DFT results

## wurtzite beryllia, +1% (10-10) biaxial strain
GGA-PBEsol results
min. optical phonon freq. at Γ (imag. as negative): 319.4 1/cm
mean electronic dielectric constant ε∞: 3.130
polarization-averaged long-wavelength refractive index: 1.769
measured: unstrained BeO (hexagonal, P63mc): refractive index = 1.72 (at 589 nm); unstrained BeO (wurtzite, P63mc): electronic permittivity = 2.95

## InAlSb2 in P3m1, +3% biaxial strain in the (11-20) plane
r²SCAN results
out-of-plane strain ε⊥ for the (11-20) orientation: -1.675 %

## Al2BP3 in P3m1, at 3 GPa
r²SCAN results
cell length a: 3.614 Å
cell parameter along the c axis: 9.061 Å
ρ: 2.554 g/cm³
average distance from each atom to its closest neighbor: 2.155 Å
shortest bond length from P to its first coordination sphere: 1.961 Å
distance from P to its farthest first-shell neighbor: 2.345 Å

## HfIn in P4/nmm, tetragonal
AM05 results
volume per atom: 22.0 A^3/atom

## hafnium ditelluride in P6_3mc, hexagonal
r²SCAN results
remark: doubtful: it includes the strain energy of another functional's geometry
formation energy from the elements: -0.99 eV/atom

## Ti2AlAg in P4/mmm, tetragonal
PBEsol+DMFT results
maximum dynamically screened moment of a d shell in the paramagnetic state: 0.468 μ_B
maximum instantaneous local moment of a d shell: 1.710 μ_B
quasiparticle mass enhancement: 1.503

## YCrF6 in R-3, on the lattice of BiCrF6
r2SCAN50 results
net magnetization: 0.38 μB per atom

## AgRhS2 in R3m, rhombohedral
GGA-PBEsol results
average electron effective mass: 0.25 m_e

## NiAuAl2 in R3m, rhombohedral
HSE12s+SOC results
density of states N(E) averaged over approximately EF ± 0.2 eV: 0.297 states/eV per atom
mean magnitude of the group velocity on the Fermi surface: 7.535 10⁵ m/s

## InGaAs2 in R3m
r²SCAN results
volume per atom: 25.6 A^3/atom

## GeSi3 in Pmma, orthorhombic, [100] axis strained uniaxially by +2%
Tersoff (force field) results
volume per atom: 20.9 A^3/atom

## Sr2Bi2O2S3 in C2/m, monoclinic
MACE-MPA-0+D3(BJ) (machine-learned potential) results
min. optical phonon freq. at Γ (imag. as negative): 55.99 1/cm